Computed values

We ran B3LYP-D4/C-PCM on the first intermediate formed when aqueous HF cleaves the Si-N bond of the silicon nitride model cluster Si(NH₂)₂(OH)-NHSiH₃ (no further explicit waters, etchant at 1 mol/L, associative path; at this point: adduct) and found that its distance between the central Si and the leaving N is 1.741 Å, its Si-F bond length (entering group) is 1.723 Å and its bond angle between the newly attached and departing groups is 91 degrees.
We ran DD-r²SCAN on the Hᵢ-Ca_Ga complex in monoclinic gallium oxide (in its lowest form at each charge) (remark: the supercell may bias an open shell's anisotropy; not checked against measurements) and found that its lowest principal elastic dipole moment at charge +1 and EF = Ev (positive sign: defect expands the lattice) is 11.6 eV, its middle eigenvalue of the elastic dipole tensor, charge state +1, EF at the valence band maximum (positive for lattice expansion) is 19.0 eV and its largest principal value of the elastic dipole tensor in charge state +1 with the Fermi level at the VBM (positive for lattice expansion) is 20.9 eV.
When the reactant complex of the gas-phase protolysis Hf(N(CH3)2)4 + CH3CH(CH3)OH → Hf(CH3CH(CH3)O)(N(CH3)2)3 + HN(CH3)2 (singlet) is calculated with r²SCAN-D4//ωB97X-D3(BJ) (remark: not checked against measurements), the H(298 K) − ΣH(free reactants, 298 K) is -49.5 kJ mol⁻¹.
When the gas-phase abstraction CuI + SiCl3 → Cu + SiCl3I is calculated with ωB97X-D3(BJ), the length of the first reactant's copper–iodine bond undergoing reaction is 2.37 Å, the Mayer bond index for the Cu-I bond that reacts in the first reactant is 1.04 and the Hirshfeld atomic charge on copper in reactant 1 is 0.36 e.
We ran r²SCAN on r²SCAN+rVV10 geometries on intact adsorbed Mo(NtBu)2(NMe2)2 on clean Cu(111) (coverage 0.67 per nm²) and found that its electron work function (EWF) with adsorbate is 3.19 eV.
We ran RPBE at r²SCAN's lattice on Au on Si's site next to interstitial Li in diamond cubic Si (Fd-3m) (charge -2, C3v symmetry, atom: the defect's Li, with 1 Au and 9 Si as neighbours) and found that its ωE (stiffest axis, all other atoms clamped, 64-site cell, 1 k-point) is 463 1/cm.
When Hf on Ru's site in amorphous Ru50Ta50 (mean over sites) is calculated with RPBE on r²SCAN geometries (remark: the same calculation in r2SCAN missed its lab check; a learned potential made the glass; only 1 site gave a value; sites were chosen for an easy hop of the host's atom), the excess activation energy of vacancy-mediated hopping over Ru's own (hop barrier difference less vacancy binding) is -0.82 eV.
We ran rev-vdW-DF2 on *MoF₅ + *H → *MoF₄ + *HF over Mo/N-terminated β-phase Mo₂N(001) (remark: this method puts whole depositions too far uphill) and found that its ΔE_rxn (species adsorbed separately) is 1.09 eV.
We ran HISS on the V_Zn-Ga_Zn complex in wurtzite zinc oxide (net spin 1 μB at charge 0 and 0 μB at charge -1) (remark: this method missed its lab check) and found that its E(0/-1) - E_VBM is 1.33 eV and its E_CBM - E(0/-1) is 2.13 eV.
We ran hybrid DFT (HSE06) on the V_N-Be_B complex in c-boron nitride (charge -1, spin 1/2, about Cs symmetry, nucleus: N with 4 B at 1.54 to 1.57 Å, 4.08 Å from the atom with the most spin, mean of 2 alike) and found that its ¹⁴N principal hyperfine coupling constant (smallest in magnitude) is 8.82 MHz, its ¹⁴N principal hyperfine coupling constant (middle by magnitude) is 8.91 MHz, its largest-magnitude principal value of the ¹⁴N hyperfine tensor is 12.2 MHz and its core-polarization contribution to the ¹⁴N isotropic hyperfine coupling constant is -0.75 MHz.
When an O atom (in CHO2; bonded to C, and to 2 Y of the surface) of reacted HCOOH (split into CHO2 (on Y) and H (on O)) on hydroxylated cubic bixbyite Y₂O₃(111) (3.1 bridging OH/nm²) (coverage 0.52 per nm²) is calculated with r²SCAN ΔSCF on r²SCAN+rVV10 geometries (remark: its lab check passed, but had no case like this; other products may be lower), the binding energy Eb of the oxygen 1s level with respect to the vacuum level of the surface without adsorbates (calibrated to one measured line) is 536.11 eV, the XPS chemical shift of O 1s from the substrate component is 3.22 eV, the O 1s XPS shift due to initial-state effects, measured from the substrate's own peak is 1.91 eV and the screening component of the substrate-referenced oxygen 1s binding-energy shift is 1.31 eV.
When Zr(NMe2)4 adsorbed on Ge(100)-(2×1), with one OH and one H on each dimer, and every OH on the same side of the row (coverage 0.78 per nm², intact) is calculated with r²SCAN+rVV10 (remark: at best metastable, as a reacted form is lower in r2SCAN+rVV10), the shortest bond from adsorbate Zr to surface O is 2.40 Å, the shortest H···N hydrogen-bond distance (surface O-H donor) is 1.73 Å, the largest Δd(Zr-N) on adsorption is 0.102 Å and the largest Δd(C-N) on adsorption is 0.023 Å.
When the reaction SiH2I2* → SiHI2* + H* on Si-terminated Mo3Si(110) precovered with 17.0 O per nm² (1.35 nm² cell) is calculated with harmonic transition-state theory on r²SCAN+rVV10//rev-vdW-DF2 (remark: the same calculation in rev-vdW-DF2 missed its lab check on clean surfaces' barriers; the surface itself rearranges; the layer rearranges into a lower form than its reference; it may split as it lands; the layer has a lower arrangement that the search missed; the barrier may be too high, as the path starts above the reactants' lowest state; the saddle has no imaginary mode on a rigid slab; counts from the reactant's rearranged layer; the top may be too high, as its layer is in a higher form than the reactant's; the search may have missed a lower arrangement of the layer; may include a further rebuilding of the surface; the saddle is mainly another motion than the bond's breaking), the log10 kf(200 °C) in s⁻¹ is -2.5, the log10 kf(300 °C) in s⁻¹ is 0.0 and the log10 kf(400 °C) in s⁻¹ is 1.8.
We ran LAK on r²SCAN geometries on a Zn atom (bonded to 4 O; 3.08 Å from the defect) at interstitial H (charge +1; as a hydroxyl; nearest metals In at 2.5 Å, Zn at 2.5 Å, Zn at 2.5 Å, Ga at 2.8 Å and Zn at 3.1 Å) in InGaZnO₄ with an amorphous structure (remark: such values missed their lab check; a learned potential made the glass) and found that its ⁶⁷Zn quadrupolar coupling constant C_Q is -18.6 MHz.
We ran DD-r²SCAN on a vacancy of S in 2H-MoS2 (P63/mmc) (net spin 0 μB at charge 0 and 1 μB at charge -1) (remark: may be a broken-symmetry spin state; such values missed their lab check) and found that its ΔE_rel at q = 0, initial geometry q = -1 is 0.08 eV, its Huang–Rhys factor in charge state 0, starting from the geometry of charge state -1 is 3.9, its effective phonon energy ħΩ in charge state 0, along the 0/-1 configuration coordinate is 21 meV, its ΔE_rel at q = -1, initial geometry q = 0 is 0.09 eV, its Huang–Rhys factor in charge state -1, starting from the geometry of charge state 0 is 4.0 and its effective phonon energy ħΩ in charge state -1, along the 0/-1 configuration coordinate is 21 meV.
We ran PW6B95-D3(BJ)//ωB97X-D3(BJ) on the insertion Si(CH₃)₄(g) + GeH₂(g) → CH₃GeH₂Si(CH₃)₂CH₃(g) (remark: the same calculation in ωB97M-V missed its lab check on activation energies) and found that its singlet TS enthalpy relative to isolated reactants (T = 298 K) is 59.5 kJ mol⁻¹.
We ran r²SCAN+rVV10 on one triplet O2 molecule in amorphous-phase ZrSiO₄ (at one cell's bottleneck, in a ring of 1 Zr, 5 Si and 6 O atoms, centred 1.55 Å from the nearest atom of the undisturbed glass, closest contact O to Zr 2.33 Å) (remark: a learned potential made the glass; the search can miss sites where the gas takes an electron or reacts; a lower path may be missing) and found that its diffusion jump length λ is 4.4 Å, its maximum net displacement of a glass atom in the jump over the barrier is 0.6 Å, its saddle-point energy of that single hop relative to its higher-energy endpoint (lower-precision settings) is 0.69 eV and its saddle-point energy of that single hop relative to its lower-energy endpoint (lower-precision settings) is 0.73 eV.
When the reaction Hf(NMe2)4* → Hf vacancy + Hf(NMe2)4(g) at a top Hf atom (originally bonded to 6 F; already out on the surface, 6.3 Å from its lattice site) on F-terminated m-HfO₂(1̄11) (18.3 F nm⁻²) (in a rebuilt form of the surface, 1.31 nm² cell) is calculated with r²SCAN+rVV10 (remark: not checked against measurements; includes a rearrangement of the surface; the surface has many rebuilt forms, and lower ones may exist; the surface is metastable, as it has a lower form), the energy required for desorption of the etch product is 3.43 eV.
When an N vacancy near the interface of amorphous Al2O3 on amorphous Si3N4 (5.2 Å into the amorphous Si3N4 from interface 2, at a site bonded to 3 Si) is calculated with TASK (remark: one site in one model; one charge is only metastable; the defect moves or rebonds away from this site; its rebonding leaves an atom further out short of a bond; not converged with the cell's size; the same calculation in HSE06 missed its lab check), the ε(+3/+2) − E_VBM, a-Si₃N₄ is 4.65 eV.
We ran hybrid DFT (HSE06) on C on Si's site next to S on C's site in 4H-SiC (P63mc) (in its lowest form at each charge) (remark: not checked against measurements) and found that its lowest eigenvalue of the elastic dipole tensor in charge state 0 (positive for lattice expansion) is -4.4 eV, its intermediate principal elastic dipole component, charge 0 (sign convention: positive = expansive) is -3.5 eV and its P1 in the 0 charge state (elastic dipole principal values ordered P1 ≥ P2 ≥ P3, positive for dilatation of the crystal) is 13.9 eV.
When the Σ3 (110) twist grain boundary in L12 Al3Sc is calculated with DFT (r2SCAN) (remark: not checked against measurements), the separation work with plain, relaxed crystal surfaces as the final state is 2.08 J/m² and the bulk cleavage energy on the grain boundary planes is 3.17 J/m².
When one Cl2 molecule in amorphous-phase GeS₂ (at one cell's lowest site, centred 2.84 Å from the nearest atom of the undisturbed glass, closest contact Cl to S 2.61 Å, at rest) is calculated with r²SCAN+rVV10 (remark: a learned potential made the glass; for the intact gas, which may also react with the glass), the net charge of the molecule from Bader analysis is -0.23 e, the bond length r of the molecule is 2.094 Å, the maximum displacement magnitude among the glass matrix atoms is 0.60 Å and the glass deformation energy E_def is 0.23 eV.
We ran non-spin-polarized r²SCAN+rVV10//rev-vdW-DF2 on the SiClF* → SiCl* + F* reaction on NiSi(010) (remark: the same calculation in rev-vdW-DF2 missed its lab check; these minima needn't be the lowest) and found that its ΔE‡_fwd relative to the local minimum adjoining the TS on the reactant side is 0.053 eV and its reverse barrier from the local minimum just after the transition state is 0.838 eV.
When an O atom (neighbours Ga at 1.86 Å (which has 4 O), Ga at 1.90 Å (3 O), In at 2.25 Å (6 O); 2.49 Å from the defect) at an O vacancy with one H 3.0 Å away (charge 0; as a hydroxyl; the missing O was bonded to 1 In and 2 Ga; the metals nearest to the vacant site are Ga at 1.4 Å, In at 1.7 Å, Ga at 1.7 Å, Ga at 3.3 Å and Ga at 3.4 Å) in a-InGaZnO (In:Ga:Zn = 1:4:1) is calculated with DFT (r2SCAN) (remark: a learned potential made the glass; it may ionize in a larger cell), the spin-up minus spin-down s-electron count in the atomic PAW sphere is 0.005 electrons and the atomic p spin population (PAW sphere) is 0.022 electrons.